Simulation summary

| Compound | Symmetry | Theory | Remark | net spin moment [μB/atom] |
|---|---|---|---|---|
| CaMgSnO4 (calcium magnesium tin oxide) | P21/c, No. 14 | r2SCAN | - | 0.00 |
| Sc3BN | Imm2, No. 44 | r2SCAN | the magnetic order is undecided | 0.18 |
| copper scandium oxide (CuScO2) | P3m1, No. 156 | r2SCAN+U | - | 0.00 |
| SiTe2O8 | P21, No. 4 | HSE06 | - | 0.00 |
| MoSi2N4 | P63/mmc | HSE06 | - | 0.00 |
| BaAu2S2 | I41/amd | r2SCAN+rVV10 | - | 0.00 |
| neodymium niobate (NdNbO4) | C2/c, No. 15 | r2SCAN | 4f moments left out | 0.00 |
| Sr2PH | P21/c, No. 14 | r2SCAN+rVV10 | - | 0.00 |
| LaCo4Sn3Sb9 (lanthanum cobalt tin antimonide) | R3, No. 146 | r2SCAN+rVV10 | - | 0.00 |
| metaboric acid (HBO2) | Cc, No. 9 | r2SCAN | - | 0.00 |
| gallium(III) nitride (GaN) | P42/mnm, No. 136 | r2SCAN | - | 0.00 |
| MgHf2TiN4 | R-3m | r2SCAN | - | 0.00 |
| Ca2VO4 (calcium vanadium oxide) | Pbam, No. 55 | r2SCAN+U | the magnetic order is undecided | 0.14 |
| Ti2AsS | P-6m2 | r2SCAN | - | 0.21 |
| PrHg6 | P4/mmm | r2SCAN | 4f moments left out | 0.00 |
| Ni5Ir intermetallic | C2/m, No. 12 | r2SCAN | - | 0.81 |